Simulation summary

HSE06 hybrid DFT predicts that InSiSe3 [P-31m, No. 162] has a calculated least direct gap of 2.11 eV and a calculated band gap with spin-orbit coupling of 1.62 eV. HSE06 hybrid DFT predicts that HgCdTeS [Pna21, No. 33] has a calculated least direct gap of 1.07 eV. HSE06 hybrid DFT predicts that Sr2Al2O5 [Ima2, No. 46] has a calculated least direct gap of 4.57 eV and a calculated band gap with spin-orbit coupling of 4.57 eV. HSE06 hybrid DFT gives LiBa2ScO4 [P4/mmm] a calculated least direct gap of 3.25 eV and a calculated band gap with spin-orbit coupling of 3.12 eV. HSE06 hybrid DFT gives La4ReSi5O18 [P1, No. 1] a calculated least direct gap of 2.85 eV. HSE06 hybrid DFT gives Al2GeTe [I-42d, No. 122] a calculated least direct gap of 1.61 eV. HSE06 hybrid DFT gives TlCdI3 [Pnma, No. 62] a calculated least direct gap of 2.92 eV. HSE06 hybrid DFT gives KSbSe2 [P-1, No. 2] a calculated least direct gap of 2.13 eV and a calculated band gap with spin-orbit coupling of 2.04 eV. HSE06 hybrid DFT predicts that KTeS3 [P-1, No. 2] has a calculated least direct gap of 2.29 eV and a calculated band gap with spin-orbit coupling of 2.18 eV. HSE06 hybrid DFT predicts that Rb3Bi2I6Br3 [P-3m1, No. 164] has a calculated least direct gap of 2.57 eV and a calculated band gap with spin-orbit coupling of 1.77 eV. HSE06 hybrid DFT predicts that GaAlAsP [I212121, No. 24] has a calculated least direct gap of 2.21 eV, a density of 3.89 g/cm³ and an energy above competing phases of 21 meV/atom. HSE06 hybrid DFT predicts that WO3 [Pnma, No. 62] has a calculated least direct gap of 3.00 eV, a calculated band gap with spin-orbit coupling of 2.87 eV and a density of 7.00 g/cm³. Measurements on WO3 (P21/c) find a smallest direct gap of 3.5 eV (direct optical gap, photoelectrochemical) and a band gap of 2.8 eV (n-type). Measurements on WO3 (α) find a density of 7.29 g/cm³ (theoretical (X-ray) density). HSE06 hybrid DFT gives Ag2BeSiO4 [Pca21] a calculated least direct gap of 2.32 eV and a calculated band gap with spin-orbit coupling of 2.29 eV. HSE06 hybrid DFT predicts that Cu2ZnSnTe3Se [P1, No. 1] has a calculated least direct gap of 0.73 eV and a calculated band gap with spin-orbit coupling of 0.44 eV. r2SCAN meta-GGA gives Rb2CuF5 [P4/mmm, No. 123] a calculated least direct gap of 1.21 eV. HSE06 hybrid DFT gives HgGaSbTe [Pmn21, No. 31] a calculated least direct gap of 0.25 eV, a calculated band gap with spin-orbit coupling of 0.00 eV, a density of 6.77 g/cm³ and an energy above competing phases of -1 meV/atom.